compound, space group, method, density of states within about 0.2 eV of the Fermi energy [states/eV per atom], mean carrier speed at the Fermi energy [10⁵ m/s], Voigt–Reuss–Hill shear modulus [GPa], VRH Young's modulus [GPa], elastic constant C11 [GPa], elastic constant C12 [GPa]
hexagonal MnFe, P-6m2, DFT-PBEsol, 1.138, 3.557, 182.5, 460.1, 551.8, 227.3